We ran rev-vdW-DF2 on the band of the Ta-O stretch of OH bonded to Hf and Ta (one mode per cell) at the reacting site after the step Ta-O-H* + HfCl4 → Ta-O-HfCl3* + HCl (earlier: TaCl5 binds at O-H and loses Cl as HCl, then H2O replaces the grafted group's Cl with OH, releasing HCl (four times)) on α-cristobalite SiO2(101) with 4.9 single silanols per nm² (1.6 nm² cell) (remark: the product may have lower forms) and found that its mean internuclear distance r of the bonds taking part in the stretch is 2.095 Å.